DFT results

Si0.5Ge0.5(100)-(2×1), with one H on each dimer atom, surface Si atom (bonded to 3 Ge, and to Hf of the adsorbate; 0.2 Å above the adsorbate-free surface's top heavy atom) beside the adsorbed product of the step Si-H* + Hf(NEtMe)4 → Si-Hf(NEtMe)3* + HNEtMe, coverage 0.82 per nm² / PBEsol ΔSCF on r2SCAN+rVV10 geometries (remark: its lab check passed, but had no case like this; one random arrangement of the alloy; the product may have lower forms) / Si 2p3/2 BE (vs. E_vac of the adsorbate-free surface, one-point calibration to experiment): 103.74 eV / Si 2p3/2 relative binding energy (substrate line set to zero): -0.34 eV
a-GaZnO (Ga:Zn = 2:1), O atom (of a hydroxyl; neighbours Ga at 1.90 Å (which has 4 O), Zn at 1.99 Å (4 O), Zn at 2.19 Å (4 O); H at 1.005 Å; 1.01 Å from the defect) at interstitial H (charge -1; as a hydroxyl; nearest metals Ga at 2.4 Å, Zn at 2.4 Å, Ga at 2.7 Å, Ga at 2.9 Å and Ga at 2.9 Å) / HSE06 ΔSCF on r2SCAN geometries (remark: a learned potential made the glass; metals trap two of the electrons, and in HSE06 such forms are almost never as stable as charge +1; includes a lasting rearrangement of the glass; without the cell's charged background, about 0.2 eV higher per unit of positive charge) / O 1s chemical shift in binding energy, referenced to the average of all O sites in the defect-free film: 1.56 eV
the reaction CH3N* → CH2N* + H* on Si-terminated Mo3Si(110) / r2SCAN+rVV10//rev-vdW-DF2 (remark: the same calculation in rev-vdW-DF2 missed its lab check) / transition-state energy relative to the adsorbed reactant: 0.89 eV
V_O in a-In-Ga-Zn-O (In:Ga:Zn = 2:1:2), mean over 3 sites with 1 In + 1 Ga + 1 Zn around the O site / HSE06 (remark: a learned potential made the glass; not checked against measurements) / lowest single-hop migration barrier of the vacancy in charge state +2: 0.95 eV
H-passivated Si(001)-2×1, band of the bend of SiH bonded to B and two Si (mixed with the rock of BH2 bonded to two Si; the higher in wavenumber of 2 such; one mode per cell) at the reacting site after the step BH3(g) + H* → BH2* + H2(g) (at a surface Si atom), 2.4 nm² cell / PBEsol (remark: not checked against measurements; the product may have lower forms; rough, from few k-points) / IR intensity per cell summed over both in-plane directions: 740 km/mol
clean W(110), reaction Hf(NMe2)4 → C8H23HfN4* + H* (by C-H scission; Hf(NMe2)4 = tetrakis(dimethylamido)hafnium) at a full inhibitor layer of butylamine (bound by BuNH2 → C4H10N* + ½ H2; 6.1 per nm²), less one molecule per cell,, 1.48 nm² cell, gas at 10 Pa / transition-state theory on rev-vdW-DF2//r2SCAN+rVV10 (remark: not checked against measurements; from a constrained structure, not a true saddle; the final products' energy is unknown; with estimated vibrations) / log10 of the net turnover frequency in s⁻¹ at 150 °C, neglecting competing reactions: -62.7 / log10 of the net turnover frequency in s⁻¹ at 250 °C, neglecting competing reactions: -52.0 / log10 of the net turnover frequency in s⁻¹ at 350 °C, neglecting competing reactions: -44.7
α-quartz SiO2, H interstitial defect next to a C atom occupying a Si lattice site, charge 0, spin 1/2, about C1 symmetry, nucleus: Si with 4 O at 1.60 to 1.61 Å, 2.93 Å from the atom with the most spin / DD-PBE0 on HSE06 geometries (remark: this charge is never the stable one) / Voronoi spin population of the atom: 0.012 electrons
reaction Ru(CH2CHCHCH2)(PhEt)* → Ru(cyclo[C(CHCH3)CHCHCHCHCH])(CH2CHCHCH2)* + H* on Ru(0001) precovered with 7.5 NH per nm², 1.59 nm² cell, PhEt: ethylbenzene / RPBE//rev-vdW-DF2 (remark: the reactant is unbound in this method, so this means little) / transition-state energy relative to the adsorbed reactant: 0.64 eV